PET-OMat-S (machine-learned potential) gives the (010) surface of HfVSi4 (Amm2) (8.9 Å film) an E<sub>surf</sub> of 1.68 J/m².

PET-MAD-S 1.6+D3(BJ) (machine-learned potential) gives a (11-20)-oriented 4H-ZnS surface (#186) (slab thickness = 9.5 Å) an E<sub>surf</sub> of 0.68 J/m².

LDA gives a (101)-oriented CuO surface (#131) (slab thickness = 10.3 Å) (remark: doubtful: it includes the strain energy of another functional's geometry) an E<sub>surf</sub> of 0.97 J/m².

PBEsol gives the (11-20) surface of Al2AsSb (R3m) (8.5 Å film) (remark: doubtful: it includes the strain energy of another functional's geometry) an E<sub>surf</sub> of 0.64 J/m².

PET-OMat-S (machine-learned potential) gives a (10-10)-oriented RuAl<sub>2</sub> surface (#164) (slab thickness = 19.8 Å) an E<sub>surf</sub> of 1.52 J/m².

PET-OMat-S (machine-learned potential) gives a (001)-oriented trirutile-type MgTa<sub>2</sub>O<sub>6</sub> surface (slab thickness = 18.4 Å) an E<sub>surf</sub> of 1.92 J/m².

PBE gives the (11-20) surface of MgZnO2 (R-3m) (6.1 Å film) an E<sub>surf</sub> of 1.66 J/m².

vdW-DF2 gives a (100)-oriented TaNiAl<sub>2</sub> surface (#119) (slab thickness = 3.8 Å) (remark: doubtful: it includes the strain energy of another functional's geometry) an E<sub>surf</sub> of 1.48 J/m².